Computed values

r2SCAN run on a-InGaZnO4 at a low density of 4.75 g/cm³, O atom (bonded to 2 In and 1 Ga at 1.84 to 2.08 Å), defect-free, quenched sample 2 (remark: such values missed their lab check; a learned potential made the glass) finished: ¹⁷O quadrupole coupling C_Q (eQV_zz/h) = 4.74 MHz, η_Q = 0.27